InSb (space group F-43m) doped with 9.0×10²⁰ cm⁻³ C occupying 6.25% of the Sb sublattice, periodic array of neutral dopants, at the undoped r2SCAN+rVV10 lattice, no spin-orbit coupling by TASK on r²SCAN geometries (remark: not checked against measurements) -> impurity scattering potential for holes (rms matrix element times cell volume) at q = 0.68 Å⁻¹ and 0.27 eV from the valence band edge 88 eV Å³
wurtzite ZnO, clean (10$\bar{1}$0) surface, ordered monolayer of the thiol C11H22S (R-SH → RS* + H*, R = undec-10-enyl, H* on a surface anion), 3.98 molecules per nm², 2 per cell by rev-vdW-DF2 -> tail gauche bond count 0 per cell, mean number of adsorbate–substrate bonds 1.5 per molecule, mean bonding distance between sulfur in the molecule and zinc in the surface 2.34 Å
Ag on one N site 2.1 Å below the TiN(100) surface by r²SCAN+rVV10 on rescaled rev-vdW-DF2 geometries (remark: the same calculation in rev-vdW-DF2 missed its lab check on pure metals) -> substitutional formation energy of Ag on the N site relative to bulk Ag and NH$_3$(g) − 3/2 H$_2$ 8.38 eV, impurity segregation energy, E(this site) − E(same site type 4.3 Å deep) -0.21 eV
conversion of surface-bound CH$_3$CH$_2$OH to surface-bound CH$_3$CH$_2$O and one H adatom on Rh(111) with acac preadsorbed at an areal density of 1.9 nm⁻², 1.57 nm² cell, acac: acetylacetonate by rev-vdW-DF2 (remark: this method missed its lab check on clean surfaces' barriers; the barrier may be too high, as the path starts above the reactants' lowest state; the clean surface's cell may differ in width) -> transition-state destabilisation relative to the clean surface, both energies referenced to the gas (positive = less stable) 0.03 eV